Simulation summary

* TaHfVN3 [P-6]: PBEsol compression modulus 279 GPa